Calculated properties

At the rev-vdW-DF2 level, cyclo[CCH2CH2CHCHCHCH2CH]* + O* → cyclo[CCH2CH2CCHCH2CHCH]* + OH* on Ir(100) shows a TS C···H distance (bond cleavage) of 1.41 angstrom, a length of the forming H-O bond in the transition state of 1.23 angstrom, an imaginary frequency of the transition state (magnitude, rigid slab) of 1522 1/cm, a net Bader charge of the adsorbate at the transition state of -0.94 e and a zero-point energy correction to the forward activation energy of -0.23 eV.
At the rev-vdW-DF2 level, conversion of the ring species cyclo[CH2CH2CH2CH2CH2CH2CH2CH2]* to cyclo[CH2CH2CH2CH2CH2CH2CH2CH]* with release of H* onto Rh(100) shows a TS C···H distance (bond cleavage) of 1.63 angstrom, an imaginary frequency of the transition state (magnitude, rigid slab) of 580 1/cm, a net Bader charge of the adsorbate at the transition state of -0.02 e and a zero-point energy correction to the forward activation energy of -0.20 eV.
At the rev-vdW-DF2 level, the surface reaction CH3(a) → CH2(a) + H(a) on Ru(10-15) with CH3 preadsorbed at 7.4 nm⁻² (cell cross-section 1.35 nm^2) shows a TS C···H distance (bond cleavage) of 1.51 angstrom, an imaginary frequency of the transition state (magnitude, rigid slab) of 954 1/cm, a net Bader charge of the adsorbate at the transition state of -0.37 e and a zero-point energy correction to the forward activation energy of -0.13 eV.